Computed values

Fe4MnV5 (P4/mmm, tetragonal), (001)-plane biaxial strain: +3% by DFT (r2SCAN) (remark: doubtful) => average DOS within approximately ±0.2 eV of the Fermi level 0.681 states/eV per atom, spin polarization near the Fermi level 28.90 %, largest on-site spin moment 2.737 μ_B
CmS2 (Fm-3m) by DFT-PBEsol => average DOS within approximately ±0.2 eV of the Fermi level 0.373 states/eV per atom, average vF 4.541 10⁵ m/s, spin polarization near the Fermi level 93.12 %, largest on-site spin moment 6.346 μ_B
MgO4Sn2Zn (Imm2, orthorhombic) by HSE06+D3 => calculated E_gap 2.27 eV
AlPd6Ta (P4/mmm, tetragonal) by EAM (force field) => Hill shear modulus 21.61 GPa, Young's modulus E in the Hill approximation 61.85 GPa, C11 158.1 GPa, C12 156.6 GPa, C13 140.0 GPa, C33 163.4 GPa